Calculations on a 2D form of Re2S3Se with LDA (remark: doubtful) yield an E_vac − E_F of 4.53 eV.
Calculations on a 2D form of SnSeTe (same cell size and shape as ZrSeTe) with PBE (remark: doubtful) yield an E_vac − E_F of 5.14 eV.
Calculations on a sheet of MoReTe4 (+1.6% uniaxial strain along a shortest lattice vector) with LDA yield an E_vac − E_F of 4.65 eV.
Calculations on a 2D form of NbW2S5Se with PBEsol (remark: doubtful) yield an E_vac − E_F of 5.78 eV.